Simulation summary

- Mo9 Nb2 Ta1 (Immm, no. 71): PBEsol formation energy per atom -0.10 eV per atom
- Hf1 Se6 Ti1 V1 (Cm, no. 8), isolated sheet, 1 monolayer: HSE06+D3(BJ) (remark: doubtful: it includes the strain energy of another functional's geometry) formation energy per atom -1.03 eV per atom
- Ni9 Ti2 Y1 (R-3m, no. 166): PBEsol formation energy per atom -0.37 eV per atom
- Ba1 Ca1 Zn1 (P4/mmm, no. 123): HSE06 formation energy per atom -0.11 eV per atom
- Mg2HgO3 (C2/m): LDA (remark: doubtful: it includes the strain energy of another functional's geometry) formation energy per atom -2.17 eV per atom
- B1 C1 In1 V5 (Imm2, no. 44): PBEsol formation energy per atom -0.26 eV per atom
- Ag1 Au3 Ca2 Ge2 S4 Se4 (P2, no. 3): PBEsol+D3(BJ) (remark: doubtful: it includes the strain energy of another functional's geometry) formation energy per atom -0.54 eV per atom
- N1 Zr4 (Cmce, no. 64): r²SCAN formation energy per atom -0.84 eV per atom